Calculated properties

formula & space group & functional & remark & ΔH$_{f}$ [eV per atom] \\
\hline
Mg$_{2}$HgGe & Fm$\bar{3}$m, No. 225 & HSE06 hybrid DFT & doubtful: it includes the strain energy of another functional's geometry & -0.15 \\
MgCuLa & P$\bar{6}$2m, No. 189 & optB86b-vdW & - & 0.04 \\
Ti$_{2}$NbSn & Ama2, No. 40 & r2SCAN+SOC & - & -0.30 \\
MgZnCd2Te4 & Pm & PET-OMAD-S (machine-learned potential) & - & -0.49 \\
Nb2Tl & I4/mmm & RPA@r2SCAN & - & 0.16 \\
Pb$_{3}$Si$_{11}$ & I$\bar{4}$m2, No. 119 & SOGGA & doubtful: it includes the strain energy of another functional's geometry & 0.27 \\
KBaSb & F$\bar{4}$3m, No. 216 & DFT (PBEsol) & - & -0.76 \\
ordered Sn$_{0.5}$Ge$_{0.5}$O$_{2}$ & Pmmm, No. 47 & r2SCAN+D3(BJ)-ATM & - & -1.80 \\
LaPtC$_{2}$ & Amm2, No. 38 & PET-OMat-S (machine-learned potential) & - & -0.33 \\
CaLaIr2 & Fm-3m & r2SCAN meta-GGA & - & -0.39 \\
V4S3O3 & C2 & BLYP & doubtful: it includes the strain energy of another functional's geometry & -1.51 \\
MgZnS2 & R3m & PBEsol+D3 & doubtful: it includes the strain energy of another functional's geometry & -1.16 \\
ordered In$_{0.5}$Al$_{0.5}$As$_{0.75}$Sb$_{0.25}$ & R3m, No. 160 & r2SCAN meta-GGA & - & -0.40 \\
LiNbPtZn & F$\bar{4}$3m, No. 216 & PET-OMat-S (machine-learned potential) & - & -0.46 \\
Ta4Pd5Au & Cmmm & DFT-LDA & doubtful: it includes the strain energy of another functional's geometry & -0.30 \\
BaSrHgP2 & Cmc21 & PET-OMat-S (machine-learned potential) & - & -0.84 \\
BaMgSi & P4/nmm, No. 129 & AM05 & - & -0.40 \\
Cs$_{2}$RbAgF$_{4}$ & Immm, No. 71 & TPSS & doubtful: it includes the strain energy of another functional's geometry & -2.16 \\
NbTa2Ru3 & Cmmm & BEEF-vdW & - & -0.21 \\
BaHfN$_{2}$ & P4/nmm, No. 129 & DFT (PBEsol) & - & -1.51 \\
half-Heusler TaIrSn & - & r2SCAN meta-GGA & - & -0.63 \\
CaAlF$_{6}$ & Fm$\bar{3}$m, No. 225 & DFT (PBEsol) & - & -3.17 \\
MgLa$_{2}$GaN & P4/mmm, No. 123 & SevenNet-l3i5 (machine-learned potential) & - & -0.76 \\
ZnB2O4 & C2/c & DFT (PBEsol) & - & -2.18 \\